First-principles data

Task: estimate the RPBE result for HoMn6Sn4Ge2 (P6/mmm, #191) (remark: on (0001)).
Answer: Cdl (RPBE) 16.1 μF/cm² and E_pzc from RPBE -0.26 V